At the r²SCAN+rVV10 level, Cu adatom on free-standing monolayer 2H-MoS2 shows a q at EF = E_VBM + Eg/2 of 1 e.